| Crystal | Symmetry | Case | Method | Remark | Result |
|---|---|---|---|---|---|
| non-crystalline In–Ga–Zn oxide with [In]:[Ga]:[Zn] = 5:1:3 | - | O atom (bonded to 3 In and 1 Zn; 2.70 Å from the defect) at an O vacancy holding two H (charge 0; as two H on metals; the missing O was bonded to 2 In, 1 Ga and 1 Zn; nearest metals Zn at 2.1 Å, Ga at 2.1 Å, In at 2.2 Å, In at 2.3 Å and In at 3.4 Å) | HSE06 on r2SCAN geometries | such values missed their lab check; a learned potential made the glass | electric quadrupole coupling constant C_Q of the O-17 nucleus -4.23 MHz |
| polar orthorhombic (Pca21) HfO$_{2}$ with Gd on 6.25% of the cation sites and compensating vacancies on 1.56% of the O sites | - | (111) layer under equibiaxial strain of +2%, one Hf$_{30}$Gd$_{2}$O$_{63}$ special quasi-random cell, domain-wall-free polarization reversal through the tetragonal phase | r2SCAN+rVV10 | the tetragonal structure is no minimum here, so the path may pass by others; 4f levels left out | volume per cation at the transition state 34.03 Å³; calculated energy band gap (at the transition state) 4.03 eV |
| reaction SiF* → F* + Si* on Si-terminated tetragonal WSi2(112) precovered with 12.1 O per nm² | - | cell cross-section 1.24 nm^2 | rev-vdW-DF2 | the surface itself rearranges; the layer rearranges into a higher form than its reference, and a lower one may exist; may include a further rebuilding of the surface | TS F···Si distance (bond cleavage) 1.84 Å; absolute value of the transition-state imaginary frequency, frozen slab 141 cm-1; Bader charge on the adsorbate in the transition state (net) -0.42 e; ZPVE correction to the forward barrier height -0.02 eV |
| fluorinated bixbyite Y$_{2}$O$_{3}$(111) with a bridging fluorine density of 3.1 × 10¹⁴ cm⁻² | - | O atom (in ClMoO2; bonded to Mo) of reacted MoO2Cl2 (split into ClMoO2 (on O and Y) and Cl (on Y)), adsorption density 0.52 nm⁻² | r2SCAN ΔSCF on r2SCAN+rVV10 geometries | not checked against measurements; other products may be lower; less sure, as electrons probably drifted into a level that the hole pulls down | O 1s binding energy shift relative to O bonded to Mo in gas-phase MoO$_{2}$Cl$_{2}$ -2.11 eV; O 1s core-level shift minus its initial-state part, relative to O bonded to Mo in gas-phase MoO$_{2}$Cl$_{2}$ -1.22 eV |
| bare MgO(100) | - | O atom (bonded to C; O-C 1.15 Å) of intact adsorbed Mo(CO)6, coverage 0.71 per nm² | r2SCAN+rVV10 | a bond of the surface opens | vertical position with respect to the top non-H surface atom prior to adsorption 6.0 Å |
| excess Ni atom in non-crystalline La$_{2}$Hf$_{2}$O$_{7}$ | - | ε$_{F}$ = E$_{g}$/2, referenced to the VBM | HSE06 on r2SCAN geometries | not checked against measurements; a learned potential made the glass | stable charge state q 2 e |
| reaction Rh(acac)(cod)* → Rh(acac)* + cod* on Rh(111) precovered with 5.1 H per nm² | - | 1.57 nm² cell, acac: acetylacetonate, cod: 1,5-cyclooctadiene | r2SCAN+rVV10//rev-vdW-DF2 | the same calculation in rev-vdW-DF2 missed its lab check on clean surfaces' barriers; only an estimate, as no saddle converged; the slab's lower magnetic state isn't used | activation energy from the adsorbed reactant 2.22 eV |
| an extra H atom in amorphous W4N | - | in one cell, at the highest saddle of the easiest endless path, with nearby atoms W 1.70, W 1.77, W 1.80 Å away | r2SCAN meta-GGA | a learned potential made the glass | partial charge on hydrogen from Bader analysis -0.49 e; estimated partial volume per H atom 3.4 Å³; maximum atomic displacement in the host (occurring for W) 0.20 Å |
| silicon-rich hydrogenated amorphous silicon nitride (SiN:H) with 13% H (modelled as Si52N56H16) | - | reaction Si-N + HCl → Si-Cl + H-N of one molecule with one Si-N bond, at one 1.73 Å bond picked as typical, with the attacked Si bonded to 1 H, 2 N and 1 Si, and the leaving N to 3 Si at angles of 108° and 127° to the bond, before the molecule comes | r2SCAN+rVV10 | the glass is a bond-switching model | net charge on the attacked Si by Bader partitioning 1.97 e; AIM charge on the departing nitrogen atom -2.33 e |
| SiO$_{2}$/Si$_{0.5}$Ge$_{0.5}$(001) strained to Si | - | Si dangling bond (backed by two Si and one Ge, a centre of the Pb family) near the interface, 0.9 Å into the Si0.5Ge0.5 from interface 1, total charge 0, reaction: Si• + HF → Si-F + H | r2SCAN+rVV10 | one path at one site in one model; the released atom ends up bonded, not free; an end point may not be fully relaxed; more than one step, with one saddle converged; the path dips below its end; not checked against measurements | activation energy of the reverse reaction 1.37 eV |
| non-crystalline In–Ga–Zn oxide with [In]:[Ga]:[Zn] = 10:1:1 | - | In atom (bonded to 6 O and 1 H; to 6 O without the defect; 1.96 Å from the defect) at interstitial H (charge -1; as H on metal; nearest metals In at 1.7 Å, In at 2.0 Å, In at 3.1 Å, In at 3.5 Å and Ga at 3.7 Å) | LAK on r2SCAN geometries | such values missed their lab check, which had only other elements; a learned potential made the glass; usually not the lowest form at this charge | C_Q(¹¹⁵In) 141 MHz |
| nitrided SiO$_{2}$ layer on the basal faces of 4H-SiC | - | N atom (bonded to 3 Si at 1.72 to 1.73 Å; 4.5 Å from the defect's centre; 1.0 Å into the amorphous SiO2 from the interface at the Si face (0001) of 4H-SiC) at an O vacancy (charge 0; 3.9 Å into the amorphous SiO2 from the interface at the Si face (0001) of 4H-SiC) in a stack | HSE06 ΔSCF | atoms' shifts narrowly missed their lab check; one small model of the interface | binding-energy separation between the N 1s core level and the 4H-SiC VBM (calibrated with one measured line) 396.00 eV |
| OH⁻ attack with Si–N bond breaking at the SiF$_{2}$-NH site of a SiF$_{2}$NH(SiH$_{2}$NH)$_{3}$ ring cluster representing silicon nitride in aqueous medium | - | 3 additional explicit water molecules, 1 M etchant, associative mechanism | r2SCAN-D4/SMD//B3LYP-D4 | this method missed its lab check; ωB97M-V's Si-N barriers are far below those from measured etch rates | ΔG‡ at 25 °C (maximum rise in G from the reactants or any prior minimum) 52.9 kJ mol⁻¹; lg(k/s⁻¹) per bond from Eyring theory at 25 °C and c(etchant) = 1 mol/L 3.5 |
| monoclinic ZrO2 | P21/c | F on O's site next to F on O's site, charge +1, spin 1/2, on the O site with 3 Zr at a mean 2.09 Å and the O site with 3 Zr at a mean 2.09 Å, about C1 symmetry, nucleus: Zr with 5 O at 2.11 to 2.20 Å and 2 F at 2.21 Å, with the most spin | r2SCAN on HSE06 geometries | hardly checked against measurements for such a metal; the orbital term is left out, and may be large; the isotropic part lacks core polarization; in a test radical the isotropic part was over 25% off the all-electron value | axial hyperfine parameter b of ⁹¹Zr (defined by A∥ = a + 2b) -11.5 MHz |
| wurtzite gallium nitride | P6$_{3}$mc, hexagonal | Pb replacing Ga (Pb$_{Ga}$), charge state -1, free-carrier scattering neglected, directionally averaged | PBEsol (partly with r2SCAN force constants) + T-matrix and Boltzmann transport | the same calculation in r2SCAN missed its lab check on dopants that give free carriers; the defect's scattering is probably a little low | κ$_{lat}$(300 K) at a defect concentration of 1×10¹⁷ cm⁻³ 222 W m-1 K-1; lattice thermal conductivity (LTC) with 1 × 10^18 defects/cm^3 at T = 300 K 208 W m-1 K-1; phonon thermal conductivity at 300 K and a defect density of 1 × 10¹⁹ cm⁻³ 161 W m-1 K-1; lattice thermal conductivity κ$_{L}$ (300 K, 1e20 defects/cm³) 72.0 W m-1 K-1 |
| hafnium oxide | Pca2$_{1}$, orthorhombic | complex of Si replacing Hf and Si replacing Hf (Si$_{Hf}$–Si$_{Hf}$), charge +1, spin 1/2, about C1 symmetry, nucleus: Hf with 7 O at 2.04 to 2.32 Å, 2.32 Å from the atom with the most spin | PBEsol on HSE06 geometries | a lower, rearranged state exists; the electron may be partly the host's own | net spin within the atom's Voronoi cell -0.004 electrons |